Mo on Al's site in wurtzite AlN (P63mc) (net spin 3 μB at charge 0 and 4 μB at charge -1, in a metastable form at charge 0) was studied in HISS (remark: such values missed their lab check), where its vertical emission energy if radiative (electron capture at charge 0) equals 1.09 eV, its vertical photoionization energy (electron release from charge -1) equals 2.66 eV, its vertical emission energy if radiative (hole capture at charge -1) equals 3.96 eV and its vertical photoionization energy (hole release from charge 0) equals 5.53 eV.

Within DD-r2SCAN, a V_{O}-Ge_{Al} pair in alpha-Al2O3 (R-3c, no. 167) (net spin 1 μB at charge 0 and 0 μB at charge -1) (remark: such values missed their lab check) is found to have a vertical emission energy if radiative (electron capture at charge 0) of 1.48 eV, a vertical photoionization energy (electron release from charge -1) of 4.22 eV, a vertical emission energy if radiative (hole capture at charge -1) of 5.93 eV and a vertical photoionization energy (hole release from charge 0) of 8.67 eV.

The point defect Nb_{Ga} in beta-Ga2O3 (C2/m, no. 12) (on the Ga site with 6 O neighbours at a mean 2.00 Å, net spin 0 μB at charge +2 and 1 μB at charge +1) was studied in HISS (remark: the host also self-traps holes; such values missed their lab check), where its vertical emission energy if radiative (hole capture at charge +1) equals 2.32 eV and its vertical photoionization energy (hole release from charge +2) equals 4.68 eV.

A vacancy of O next to a vacancy of O in HfZrO4 (Pc) (on the O site with 2 Hf + 1 Zr neighbours at a mean 2.11 Å and the O site with 2 Hf + 2 Zr neighbours at a mean 2.19 Å, net spin 0 μB at charge +2 and 1 μB at charge +1) was studied in r²SCAN (remark: a lower electronic state was found; the host also self-traps holes; such energies were too low in their lab check), where its vertical emission energy if radiative (hole capture at charge +1) equals 1.92 eV and its vertical photoionization energy (hole release from charge +2) equals 4.15 eV.

Within HSE06, the point defect Ti_{Al} in rhombohedral perovskite LaAlO3 (net spin 0 μB at charge +1 and 1 μB at charge 0) (remark: such energies were too low in their lab check) is found to have a vertical emission energy if radiative (electron capture at charge +1) of 0.40 eV, a vertical photoionization energy (electron release from charge 0) of 2.47 eV, a vertical emission energy if radiative (hole capture at charge 0) of 2.99 eV and a vertical photoionization energy (hole release from charge +1) of 5.07 eV.

A S_{N}-Li_{Ga} pair in GaN (net spin 1 μB at charge 0 and 0 μB at charge -1) was studied in HISS (remark: such values missed their lab check), where its vertical emission energy if radiative (electron capture at charge 0) equals 1.99 eV, its vertical photoionization energy (electron release from charge -1) equals 3.61 eV, its vertical emission energy if radiative (hole capture at charge -1) equals 0.45 eV and its vertical photoionization energy (hole release from charge 0) equals 2.07 eV.

Within HSE06, a Si_{Hf}-Si_{Hf} pair in monoclinic HfO2 (net spin 1 μB at charge -1 and 0 μB at charge -2) (remark: one charge is never the lowest (negative U); the host also self-traps holes; such energies were too low in their lab check) is found to have a vertical emission energy if radiative (hole capture at charge -2) of 3.43 eV.

A H_{i}-Mg_{Si} pair in β-Si3N4 (net spin 1 μB at charge 0 and 0 μB at charge -1, in a metastable form at charge 0) was studied in r²SCAN (remark: depends on the cell's size; such energies were too low in their lab check), where its vertical emission energy if radiative (electron capture at charge 0) equals 4.51 eV and its vertical photoionization energy (hole release from charge 0) equals 0.48 eV.

A S_{Si}-S_{Si} pair in Si (net spin 1 μB at charge +1 and 0 μB at charge 0) was studied in HISS (remark: depends on the cell's size; such values missed their lab check), where its vertical emission energy if radiative (electron capture at charge +1) equals 0.08 eV, its vertical photoionization energy (electron release from charge 0) equals 0.11 eV, its vertical emission energy if radiative (hole capture at charge 0) equals 1.31 eV and its vertical photoionization energy (hole release from charge +1) equals 1.33 eV.

The point defect Rh_{Ti} in rutile TiO2 (net spin 2 μB at charge +1 and 1 μB at charge 0, in a metastable form at charge +1 and 0) was studied in HSE06 (remark: depends on the cell's size; such energies were too low in their lab check), where its vertical emission energy if radiative (electron capture at charge +1) equals 1.88 eV and its vertical photoionization energy (electron release from charge 0) equals 3.30 eV.

The point defect Re_{Mg} in MgO (net spin 2 μB at charge +3 and 3 μB at charge +2) was studied in DD-r2SCAN (remark: such values missed their lab check), where its vertical emission energy if radiative (electron capture at charge +3) equals 5.49 eV, its vertical photoionization energy (electron release from charge +2) equals 8.04 eV, its vertical emission energy if radiative (hole capture at charge +2) equals 0.58 eV and its vertical photoionization energy (hole release from charge +3) equals 3.14 eV.

Within HSE06, a V_{O}-C_{Si} pair in α-quartz SiO2 (P3221, no. 154) (net spin 0 μB at charge +2 and 1 μB at charge +1, in a metastable form at charge +1) (remark: one charge is never the lowest (negative U); an unsure charge correction; such energies were too low in their lab check) is found to have a vertical emission energy if radiative (electron capture at charge +2) of 1.34 eV, a vertical photoionization energy (electron release from charge +1) of 6.04 eV, a vertical emission energy if radiative (hole capture at charge +1) of 1.78 eV and a vertical photoionization energy (hole release from charge +2) of 6.48 eV.

The point defect N_{O} in zircon-type HfSiO4 (net spin 0 μB at charge +1 and 1 μB at charge 0) was studied in DD-r2SCAN (remark: one charge is never the lowest (negative U); the same atoms are lower as another defect; the spin is unsure; a lower electronic state was found; such values missed their lab check), where its vertical emission energy if radiative (electron capture at charge +1) equals 1.43 eV and its vertical photoionization energy (hole release from charge +1) equals 7.16 eV.

The point defect Mn_{B} in c-BN (net spin 3 μB at charge +1 and 4 μB at charge 0, in a metastable form at charge +1) was studied in DD-r2SCAN (remark: such values missed their lab check), where its vertical emission energy if radiative (electron capture at charge +1) equals 4.18 eV, its vertical photoionization energy (electron release from charge 0) equals 5.39 eV, its vertical emission energy if radiative (hole capture at charge 0) equals 1.29 eV and its vertical photoionization energy (hole release from charge +1) equals 2.49 eV.

Within HSE06, Li on C's site in C (Fd-3m) (net spin 2 μB at charge -1 and 1 μB at charge -2) (remark: such energies were too low in their lab check) is found to have a vertical emission energy if radiative (electron capture at charge -1) of 1.81 eV, a vertical photoionization energy (electron release from charge -2) of 2.16 eV, a vertical emission energy if radiative (hole capture at charge -2) of 3.13 eV and a vertical photoionization energy (hole release from charge -1) of 3.48 eV.

Zinc-site vanadium in zincblende ZnS (F-43m, no. 216) (net spin 2 μB at charge +1 and 3 μB at charge 0) was studied in HISS (remark: such values missed their lab check), where its vertical emission energy if radiative (electron capture at charge +1) equals 1.58 eV, its vertical photoionization energy (electron release from charge 0) equals 2.69 eV, its vertical emission energy if radiative (hole capture at charge 0) equals 1.23 eV and its vertical photoionization energy (hole release from charge +1) equals 2.34 eV.

A defect pair of silicon-site vanadium and silicon-site arsenic in 4H-SiC (on the hexagonal site of Si and the quasi-cubic site of Si, net spin 0 μB at charge +2 and 1 μB at charge +1) was studied in HSE06 (remark: the pair isn't bound at some charges; such energies were too low in their lab check), where its vertical emission energy if radiative (electron capture at charge +2) equals 2.23 eV, its vertical photoionization energy (electron release from charge +1) equals 2.92 eV, its vertical emission energy if radiative (hole capture at charge +1) equals 0.22 eV and its vertical photoionization energy (hole release from charge +2) equals 0.91 eV.

Within DD-r2SCAN, the point defect Mg_{Zr} in monoclinic ZrO2 (net spin 0 μB at charge 0 and 1 μB at charge -1) (remark: one charge is never the lowest (negative U); such values missed their lab check) is found to have a vertical emission energy if radiative (electron capture at charge 0) of 0.11 eV.

Within r²SCAN, the point defect Os_{Ti} in tetragonal SrTiO3 (I4/mcm, no. 140) (net spin 0 μB at charge +4 and 1 μB at charge +3) (remark: depends on the cell's size; may include a distortion of the host itself; such energies were too low in their lab check) is found to have a vertical emission energy if radiative (electron capture at charge +4) of 1.21 eV and a vertical photoionization energy (hole release from charge +4) of 1.09 eV.

Interstitial O in cubic Y2O3 (Ia-3) (net spin 1 μB at charge +1 and 0 μB at charge 0) was studied in HSE06 (remark: such energies were too low in their lab check), where its vertical emission energy if radiative (electron capture at charge +1) equals 3.25 eV.

A V_{Zn}-Ag_{Zn} pair in ZnO (net spin 1 μB at charge 0 and 0 μB at charge -1) was studied in r²SCAN (remark: depends on the cell's size; such energies were too low in their lab check), where its vertical emission energy if radiative (electron capture at charge 0) equals 0.88 eV and its vertical photoionization energy (hole release from charge 0) equals 0.38 eV.

N on O's site next to a vacancy of In in bixbyite In2O3 (Ia-3) (on the In site with 6 O neighbours at a mean 2.19 Å, net spin 1 μB at charge +3 and 0 μB at charge +2) was studied in HISS (remark: it has rearranged away from the named sites; one charge is never the lowest (negative U); the same atoms are lower as another defect; such values missed their lab check), where its vertical emission energy if radiative (electron capture at charge +3) equals 1.50 eV.

Within HSE06, a F_{i}-Li_{Zn} pair in monoclinic InGaZnO4 (P2/m, no. 10) (with its cations ordered, net spin 4 μB at charge +2 and 3 μB at charge +1) (remark: the same atoms are lower as another defect; such energies were too low in their lab check) is found to have a vertical emission energy if radiative (electron capture at charge +2) of 1.65 eV and a vertical photoionization energy (hole release from charge +2) of 1.37 eV.

Lanthanum-site vanadium in A-La2O3 (net spin 0 μB at charge +2 and 1 μB at charge +1) was studied in DD-r2SCAN (remark: the host also self-traps holes; such values missed their lab check), where its vertical emission energy if radiative (hole capture at charge +1) equals 1.35 eV and its vertical photoionization energy (hole release from charge +2) equals 4.23 eV.